Simulation summary

BaCd2Pb3S6 [C2/m] by HSE06 -> calculated band gap 1.8 eV
CsRbNiO2 [Cmcm] by LDA -> ΔHf -1.2 eV/atom
B3N2P [R32] by rev-vdW-DF2 -> calculated band gap 1.7 eV
hafnon (hafnium(IV) silicate) by B1WC -> calculated band gap 6.9 eV [observed: HfSiO4 (amorphous): band gap = 6.0 eV]
zinc monoxide [P63mc], (11-20) plane strained biaxially by -1% by r2SCAN0 -> calculated band gap 3.5 eV [observed: unstrained ZnO (hexagonal): band gap = 3.2 eV (300 K, direct)]
TaNb [Cmmm] by PBEsol -> DOS near EF (about ±0.2 eV) 1.407 states/eV per atom, average vF 5.392 10⁵ m/s, GH 53.31 GPa, modulus of elasticity (Hill average) 146.6 GPa, Poisson's ratio νH in the Hill approximation 0.375, longitudinal wave speed cL in a polycrystal 4.541 km s⁻¹
MnPd5 [Cmmm] by r2SCAN+rVV10 -> mean atomic volume 15 Å^3/atom
rhombohedral potassium metaniobate, +3% shear, axes [11-20] and [1-100] by r2SCAN+D3(BJ)-ATM -> frequency of the lowest Γ-point optical mode (negative values denote imaginary frequencies) 165.2 cm^-1, orientationally averaged electronic relative permittivity εr,∞ 4.939, orientationally averaged refractive index in the long-wavelength limit 2.222 [observed: unstrained KNbO3 (Amm2): electronic permittivity = 4.5 (single crystal, at 1060 nm, square of refractive index at 1.06 um), refractive index = 2.3]
Sr3InO [Pm-3m], +2% biaxial strain in the (001) plane by revTPSS -> DOS near EF (about ±0.2 eV) 0.865 states/eV per atom, strain energy 1.337 meV atom⁻¹, direction-averaged in-plane stress σip (positive for tension) 0.604 GPa
ZrPtPdZn [F-43m] by SevenNet-0 (machine-learned potential) (remark: without LO-TO splitting) -> highest optical phonon frequency at Γ 139 cm^-1
ScGaAlN3 [Imm2] by r²SCAN -> electron band mass 0.52 mₑ
NaLi2BrI2 [I4/mmm], at p = 1 GPa by HSE06 -> mean atomic volume 26 Å^3/atom
Sc6Bi2SbS3 [C2/m] by r²SCAN -> ΔHf -1.5 eV/atom
SrGeTa2O8 [C2/m] by r²SCAN -> frequency of the lowest Γ-point optical mode (negative values denote imaginary frequencies) 60.47 cm^-1, orientationally averaged electronic relative permittivity εr,∞ 3.244, orientationally averaged refractive index in the long-wavelength limit 1.801
YVB4 [P6/mmm] by r²SCAN -> 300 K lattice-scattering resistivity in the basal plane 9.214 μΩ·cm, c-axis resistivity due to electron-phonon scattering at 300 K 22.21 μΩ·cm, electron-phonon coupling parameter 0.225, electron MFP at 300 K 16.64 nm
SrCu2P [I-4m2] by r²SCAN -> mean atomic volume 20 Å^3/atom